Simulation summary

the (1 1 1) AlFeMnW surface in F-43m, No. 216 (spin-paired calculation) was studied in DFT (r2SCAN), where its surface energy σ equals 3.87 J/m2.
Within DFT (r2SCAN), the (0001) C3GaNSi3 surface in R3m, No. 160 (remark: may be polar) is found to have a surface energy σ of 3.53 J/m2.
Within DFT (r2SCAN), the (1 0 0) Ga3O5Rb surface in Pna21, No. 33 is found to have a surface energy σ of 0.79 J/m2.
the (0 1 0) Al3Fe3Si2 surface in P-1, No. 2 was studied in DFT (r2SCAN), where its surface energy σ equals 1.75 J/m2.
Within DFT (r2SCAN), the (0 1 1) Cu2K4STe2 surface in Pbcn, No. 60 (remark: perhaps lowered by a distortion) is found to have a surface energy σ of 0.24 J/m2.
Within DFT (r2SCAN), the (1 0 -1) BiO9Ta3 surface in P21/m, No. 11 is found to have a surface energy σ of 0.81 J/m2.
Within DFT (r2SCAN), the (221) surface of LaFe4P2 in P42/mnm is found to have a surface energy σ of 1.37 J/m2.
the (10-13) As4CoMn3 surface in P-3m1, No. 164 was studied in DFT (r2SCAN), where its surface energy σ equals 0.88 J/m2.
the (-2 3 1) Ga3S11TeY15 surface in P1, No. 1 was studied in DFT (r2SCAN), where its surface energy σ equals 0.73 J/m2.
Within r²SCAN+rVV10, the (110) surface of SrWO4 in P21/c is found to have a surface energy σ of 0.51 J/m2.
Within DFT (r2SCAN), the (101) surface of MgNiN in P42/mmc is found to have a surface energy σ of 1.28 J/m2.
the (1 1 0) ordered RhIn0.5Ga0.5 surface in Fm-3m, No. 225 was studied in r²SCAN+rVV10, where its surface energy σ equals 1.44 J/m2.
The (210) surface of GaAl3N4 in Pmn21 was studied in r²SCAN+rVV10, where its surface energy σ equals 2.47 J/m2.
the (11-21) C12Mo5Zr7 surface in P-62m, No. 189 was studied in DFT (r2SCAN), where its surface energy σ equals 2.65 J/m2.
the (0 0 1) MoTaTi surface in Cm, No. 8 was studied in DFT (r2SCAN), where its surface energy σ equals 2.00 J/m2.
Within r²SCAN+rVV10, the (110) surface of NaLiSb2Se4 in Imma is found to have a surface energy σ of 0.33 J/m2.
The (0001) surface of Zn3Ge5Re4O6N10 in R3m was studied in DFT (r2SCAN) (remark: may be polar), where its surface energy σ equals 1.80 J/m2.
The (0001) surface of CdTi9S16 in P-3m1 was studied in DFT (r2SCAN), where its surface energy σ equals 0.29 J/m2.
The (11-2) surface of SrYMgTaO6 in P-1 was studied in DFT (r2SCAN), where its surface energy σ equals 1.36 J/m2.
The (100) surface of AgCdAlTe3 in Cm was studied in r²SCAN+rVV10 (remark: may be polar), where its surface energy σ equals 0.44 J/m2.
Within DFT (r2SCAN), the (12-2) surface of Ag5CdBeAl5Te12 in C2 is found to have a surface energy σ of 0.34 J/m2.
Within r²SCAN+rVV10, the (1 1 0) Ba4Bi4Ti surface in P-421c, No. 114 is found to have a surface energy σ of 0.47 J/m2.
The (100) surface of Pb6BiCuTi16O40 in P1 was studied in DFT (r2SCAN), where its surface energy σ equals 0.59 J/m2.
the (0 0 1) ordered HgSn0.5Ge0.5As2 surface in I-4, No. 82 was studied in r²SCAN+rVV10, where its surface energy σ equals 0.67 J/m2.